Simulation summary

Nb2Te (P4/nmm)
functional: vdW-DF3-opt2
cell volume per atom: 21 Å3/atom